crystal & space group & system & functional & formation energy per atom [eV atom⁻¹] & experiment \\
\hline
hexagonal CrMn6C3 & No. 186 & - & DFT-PBE & -0.1 & - \\
orthorhombic Sr2Fe2O5 & No. 26 & - & DFT (r2SCAN) & -2.4 & Sr2Fe2O5 (Ima2): formation enthalpy = -509.6 kcal/mol (298 K) \\
Ti5Mo2C3N4 & R3m & - & DFT (r2SCAN) & -1.3 & - \\
Ca5SnSb2 & Pnma & no spin & r2SCAN+rVV10 & -1.0 & - \\
trigonal Nd2O2Te & No. 164 & - & DFT-PBE & -2.8 & - \\
rhombohedral Ca2Ni3S2 & No. 166 & - & DFT (r2SCAN) & -0.9 & - \\
hexagonal LaAgO2 & No. 194 & - & r2SCANh & -2.4 & - \\
distorted 1T-NbTe2 & - & - & r2SCAN+rVV10 & -0.5 & - \\
tetragonal Zr5Co4Sb5 & No. 119 & - & DFT (r2SCAN) & -0.7 & - \\
V2NiB6 & P6/mmm & - & DFT (r2SCAN) & -0.4 & - \\
tetragonal KPN2 & No. 122 & - & DFT (r2SCAN) & -0.7 & - \\
cubic NiH & No. 225 & - & DFT (r2SCAN) & 0.0 & formation enthalpy = -4.4 kJ/mol, or -0.0228 eV/atom \\
orthorhombic ErVB4 & No. 65 & - & DFT-PBE & -0.7 & - \\
cubic Sc3WO6 & No. 206 & - & DFT (r2SCAN) & -3.2 & - \\
trigonal Nb2CBi & No. 164 & - & DFT (r2SCAN) & -0.4 & - \\
cubic NO2 & Im-3 & - & r2SCAN+D4 & -0.2 & - \\